Simulation summary

trigonal PbRhTeO6 [P-31c] by r²SCAN => largest local spin moment inside an integration sphere 0.46 μB
KCuFeCl5 [C2/c] by r2SCAN+U+rVV10 => average copper spin moment with its induced spin polarisation included 0.90 μB, average iron spin moment with its induced spin polarisation included 4.1 μB
La2SnI8 [C2/m] by r2SCAN+rVV10 => hole mass along an axis tilted 21° from [101] 0.74 m0, b-axis hole effective mass 2.3 m0, hole mass along an axis tilted 30° from [10−1] 8.9 m0
monoclinic Ru3Rh2Pt [C2/m], 99Ru Mössbauer spectrum by r²SCAN => average isomer shift relative to Ru metal -0.02 mm/s
RbTlO [C2/m] by r2SCAN+rVV10 => Bader volume averaged over Rb sites 26.6 Å³, Bader volume averaged over Tl sites 32.9 Å³, Bader volume averaged over O sites 14.9 Å³
Sc4Co2RhGa [R-3m] by r²SCAN => compression modulus 105 GPa
monoclinic CsRbSiTeSe2 [C2/m] by r2SCAN+rVV10 => electron effective mass at 21° from [101] 0.73 m0, electron effective mass along the b axis 0.91 m0, conduction-band effective mass along the [10−1] axis 2.1 m0
triclinic CaV2O4 [P1] by r2SCAN+U => absolute difference between majority- and minority-spin VBM energies 0.20 eV, spin splitting between the conduction band edges 0.40 eV
monoclinic TaPdPt4 [C2/m] by r²SCAN => ε_2^inter(0.5 eV) 70, ε_2^inter(0.75 eV) 50, ε_2^inter(1 eV) 39, ε_2^inter(1.25 eV) 34, ε_2^inter(1.5 eV) 31, ε_2^inter(2 eV) 32
monoclinic YbMnSi2O7 [C2] by r2SCAN+U => spin polarization of the current 95 %
Cu2FeCrO4 [P-3m1] by r2SCAN+U => absolute difference between majority- and minority-spin VBM energies 0.01 eV, spin splitting between the conduction band edges 1.39 eV
monoclinic Y5Sc4Mg [P2/m] by r²SCAN => C11 68.2 GPa, C12 32.8 GPa, C13 34.6 GPa, C22 79.9 GPa, C23 30.9 GPa, C33 67.6 GPa
tetragonal Dy2Au2Sn [P42/mnm] by r²SCAN => Sn 5p PDOS per atom integrated over occupied states 3.0, E_F-referenced center of mass of the occupied Sn 5p partial DOS -2.73 eV
hexagonal ordered NaSe0.5S0.5 [P-6m2] by r²SCAN => calculated bandgap energy 1.13 eV
tetragonal Ag2MgSnS4 [I-4] by r²SCAN => G-modulus 14.7 GPa, elastic modulus 40.7 GPa, Poisson's ratio (μ) 0.38, volumetric mass density 4.23 g/cm³, bulk modulus −V(∂P/∂V) 56.6 GPa, A^U 1.1
HfTiB3 [Cmcm] by r²SCAN => smallest boron–boron separation d_min 1.75 Å, d_NN(Ti–B) 2.41 Å, d_NN(Hf–B) 2.45 Å
EuLu2Se4 [Pnma] by r2SCAN+rVV10 => mean atomic volume 25.8 Å^3/atom
monoclinic Sr3ScBi3 [C2/m] by r2SCAN+rVV10 => main component V_zz of the EFG tensor at Sc 2.46 ×10²¹ V/m², asymmetry parameter η of the Sc EFG tensor 0.11, absolute value of the nuclear quadrupole coupling constant of scandium 13.1 MHz, highest Sc NQR frequency 2.80 MHz
tetragonal CeAgAs2 [P4/nmm] by r²SCAN => density of states at the Fermi level 0.87 per eV per atom
PdPtAgAl [P4mm] by r²SCAN => colour parameter L* 82, a* (CIELAB colour) 4, CIELAB b* (+ yellow, − blue) 7, CIELAB chroma C* 8
tetragonal LaCu2Zn9 [I41/amd] by r²SCAN => small-sphere absorption in water over the 400–700 nm range 12 μm²/μm³, small-sphere absorption in water over the 700–1350 nm range 3.4 μm²/μm³
monoclinic PtAgAu2 [Cm] by r²SCAN => Pt 5d PDOS per atom integrated over occupied states 9.2, E_F-referenced center of mass of the occupied Pt 5d partial DOS -2.48 eV, Ag 4d PDOS per atom integrated over occupied states 9.9, E_F-referenced center of mass of the occupied Ag 4d partial DOS -4.54 eV, Au 5d PDOS per atom integrated over occupied states 9.7, E_F-referenced center of mass of the occupied Au 5d partial DOS -4.32 eV
monoclinic Sc2Cr2O7 [C2/m] by r2SCAN+U => linear pressure coefficient of E_g 0.7 meV/GPa, calculated change in band gap per unit volumetric strain -0.10 eV, logarithmic volume derivative of the magnetic moment 0.28, bulk modulus −V(∂P/∂V) 154 GPa
rhombohedral NaPuBr6 [R-3] by r2SCAN+U => enthalpy of formation -1.35 eV atom⁻¹